Compound & Space group & Functional & avg. m_h* [m₀] \\
\hline
SnIn2ZnP4 & I-4, No. 82 & r2SCAN, without spin-orbit coupling, averaged at 300 K, over all directions & 0.45 \\